In4NP2Bi (Pmm2) | DFT (r2SCAN) | formation energy from the elements: -0.04 eV per atom
Sc2Ga (I4/mmm) | optPBE-vdW | formation energy from the elements: -0.41 eV per atom
Ta-V-W-Ru compound TaV3WRu (Imm2) | DFT (LDA) (remark: doubtful: it includes the strain energy of another functional's geometry) | formation energy from the elements: -0.17 eV per atom
Ag2In2Te3Se (C2) | r²SCAN+D3(BJ) | formation energy from the elements: -0.37 eV per atom
NbZr2Zn3 (P4/mmm) | DFT (PBEsol) | formation energy from the elements: -0.17 eV per atom
6H hexagonal perovskite Ba3SrTa2O9 | DFT (PBEsol) | formation energy from the elements: -3.08 eV per atom
titanium zinc carbide Ti6Zn2C (P-62m) | DFT (PBEsol) | formation energy from the elements: -0.25 eV per atom
francium palladium oxide FrPdO2 (Cmcm) | hybrid DFT (HSE06) | formation energy from the elements: -0.70 eV per atom
BaSr5SO3Te2 (Cm) | WC (remark: doubtful: it includes the strain energy of another functional's geometry) | formation energy from the elements: -2.18 eV per atom
potassium lithium niobium oxide KLiNb2O6 (R3m) | r²SCAN+D3(BJ)-ATM | formation energy from the elements: -2.75 eV per atom
Ta-Nb-Ni-Pd compound Ta4Nb4NiPd3 (I4mm) | DFT (r2SCAN) | formation energy from the elements: -0.22 eV per atom
AgSnSb (F-43m) | DFT (r2SCAN) | formation energy from the elements: 0.12 eV per atom
Sr2Mg2HfScAu4 (C222) | optPBE-vdW | formation energy from the elements: -0.59 eV per atom
Au2HgSnS3Te (Cm) | DFT (r2SCAN) | formation energy from the elements: -0.16 eV per atom
Cu4Si2Te5S (Cm) | PET-OMat-S (machine-learned potential) | formation energy from the elements: -0.10 eV per atom
Zn4SeTe3 (P-4m2) | PET-MAD-S 1.6 (machine-learned potential) | formation energy from the elements: -0.65 eV per atom
TiNbRu2 (P4/mmm) | PET-OMAD-S (machine-learned potential) | formation energy from the elements: -0.45 eV per atom
IrRhPt4Al4 (C2/m) | DFT (r2SCAN) | formation energy from the elements: -0.90 eV per atom
KCN (Pmmn) | DFT (PBEsol) | formation energy from the elements: -0.23 eV per atom; vs experimental value: KCN (Fm-3m): formation enthalpy -113 kJ/mol (298 K)
Sn3Ge2Te10 (P-3m1) | rVV10 | formation energy from the elements: -0.06 eV per atom
Sn2HfSiO8 (Cmmm) | WC (remark: doubtful: it includes the strain energy of another functional's geometry) | formation energy from the elements: -2.31 eV per atom
NiGa2Se4 (I-42m) | hybrid DFT (HSE06) | formation energy from the elements: -0.65 eV per atom
sodium lithium vanadium sulfide NaLiV2S4 (P-3m1) | RPA@r²SCAN | formation energy from the elements: -1.35 eV per atom
indium tin bromide InSnBr3 (C2/m) | DFT (PBEsol) | formation energy from the elements: -0.82 eV per atom
Sn3TaSe6Te2 (P2/m) | rVV10 | formation energy from the elements: -0.31 eV per atom
lanthanum indium mercury silicide LaIn2HgSi (I4mm) | DFT (PBEsol) | formation energy from the elements: -0.31 eV per atom
half-Heusler TaIrSn | DFT (LDA) | formation energy from the elements: -0.53 eV per atom
delafossite copper(I) gallium oxide | DFT (PBEsol) | formation energy from the elements: -1.38 eV per atom
W-Rh-Ni compound W2RhNi (Pmm2) | DFT (PBEsol) | formation energy from the elements: -0.08 eV per atom
Ca-Cu-Al compound Ca2CuAl7 (P4mm) | DFT (LDA) | formation energy from the elements: -0.29 eV per atom
Fr2MoOCl5 (I4mm) | DFT (PBEsol) | formation energy from the elements: -1.64 eV per atom
Zr-Pt-Cu compound Zr6PtCu (Pm-3) | MACE-MPA-0 (machine-learned potential) | formation energy from the elements: -0.27 eV per atom